Computed values

Formula	Case	Theory	Remark	Increase in Gibbs energy at 25 °C across the pair of points setting the barrier in ωB97M-V [kJ/mol]
rupture of the Ti–N bond of Ti(OH)3-NHTi(OH)3 (a molecular model of the oxidised surface of titanium nitride) by the OH⁻ anion in water	hydrolysis reaction, 3 additional explicit waters, etchant concentration 1 mol/L	B3LYP-D4/C-PCM	this method missed its lab check; the metal has fewer neighbors than in many solids, so may react far more easily than its film; the metal may hold too few waters; ωB97M-V's barriers on metals are below measured ones; forms with a further bridge, which can be much lower, were left out	10.9
aqueous oxidation of the Si-Sb bond of SiH2(OH)-SbH2 (a cluster model of antimony-doped silicon) by peracetic acid	reactants plus 3 explicit H2O, etchant conc. 1 M, multistep oxidative route	B3LYP-D4/C-PCM	this method missed its lab check	73.6
Si–O bond cleavage in SiF3-OSi(OH)3 (SiO2 cluster model) by acetic acid in aqueous solution	1 M etchant, 3 more waters treated explicitly, associative channel	B3LYP-D4/C-PCM	this method missed its lab check	50.3
the aqueous cleavage of the Si-O bond of Si(OH)3-OSi(OH)F2 (a cluster model of SiO2) by HF2⁻	3 further explicit waters, etchant at 1 mol/L, associative path	B3LYP-D4/C-PCM	this method missed its lab check	53.2
H3O⁺-assisted cleavage of the Ga–N bond by HF in water for the GaF2(H2O)-NHGa(OH)2(H2O) cluster model of GaN	route starting with metal binding of the new group, in 1 M pre-associated etchant with 3 extra explicit solvent waters	B3LYP-D4/C-PCM	this method missed its lab check; the metal has fewer neighbors than in many solids, so may react far more easily than its film; the metal may hold too few waters; ωB97M-V's barriers on metals are below measured ones; forms with a further bridge, which can be much lower, were left out	73.3
the aqueous cleavage of the Hf-N bond of HfF3-NH2 (a cluster model of the oxidised surface of a nitride of Hf) by OH⁻	3 further explicit waters, etchant at 1 mol/L, hydrolysis	B3LYP-D4/C-PCM	this method missed its lab check; the metal has fewer neighbors than in many solids, so may react far more easily than its film; the metal may hold too few waters; ωB97M-V's barriers on metals are below measured ones	62.1
Si-O bond hydrolysis of Si(OH)F2-OH with H3PO4 assistance in aqueous medium	1 M etchant, 3 more waters treated explicitly, associative channel	B3LYP-D4/C-PCM	this method missed its lab check	28.2
NH3-induced Si-Cl cleavage in Si(SiH3)3-Cl (halogen-etched Si cluster model, aqueous)	1 M etchant, 3 more waters treated explicitly, associative channel	B3LYP-D4/C-PCM	this method missed its lab check; rough, as its top isn't a saddle	38.3
oxidation by aqueous H2O2 of the Si–Si bond in silicon modeled as a Si(OH)3–SiH(SiH3)2 cluster	reactants plus 3 explicit H2O, etchant conc. 1 M, multistep oxidative route	B3LYP-D4/C-PCM	this method missed its lab check	88.0
the aqueous cleavage of the Hf-O bond of Hf(OH)3-OHf(OH)3 (a cluster model of HfO2) by HF	no further explicit waters, etchant at 1 mol/L, a path on which the metal first binds the new group	B3LYP-D4/C-PCM	this method missed its lab check; the metal has fewer neighbors than in many solids, so may react far more easily than its film; the metal may hold too few waters; ωB97M-V's barriers on metals are below measured ones; forms with a further bridge, which can be much lower, were left out	71.1
the aqueous cleavage of the Si-H bond of SiH3-H by NH2O⁻	3 further explicit waters, etchant at 1 mol/L, associative path	B3LYP-D4/C-PCM	this method missed its lab check	78.2
the aqueous cleavage of the Zn-S bond of Zn(OH)(H2O)2-SH (a cluster model of ZnS) by acid hydrolysis with H3O⁺	3 further explicit waters, etchant at 1 mol/L, hydrolysis	B3LYP-D4/C-PCM	this method missed its lab check; the metal has fewer neighbors than in many solids, so may react far more easily than its film; the metal may hold too few waters; ωB97M-V's barriers on metals are below measured ones	71.6